Crystal; Space group; Case; Method; Result
tetragonal Fe₄Pt₄Ni; I4/mmm; (100) slab, 4.0 Å thick film; PBEsol+SOC; "electronic DOS in a window of about ±0.2 eV centered on the Fermi energy 1.409 states/eV per atom; maximum site-projected spin moment 2.950 Bohr magnetons; maximum on-site orbital magnetic moment (absolute value) 0.089 Bohr magnetons"
VSi2O6; C2/c; (001) surface, 7.5 Å film; r2SCAN+rVV10; "electronic DOS in a window of about ±0.2 eV centered on the Fermi energy 0.161 states/eV per atom; degree of spin polarisation around E_F 100 %; maximum site-projected spin moment 1.617 Bohr magnetons"
tetragonal LaYAuZn; P4mm; (110) slab, 10.2 Å thick film; HSE; electronic DOS in a window of about ±0.2 eV centered on the Fermi energy 0.617 states/eV per atom
Cu6Al; R-3m; (11-20) surface, 5.2 Å film; r2SCAN+D3(BJ)-ATM; electronic DOS in a window of about ±0.2 eV centered on the Fermi energy 0.368 states/eV per atom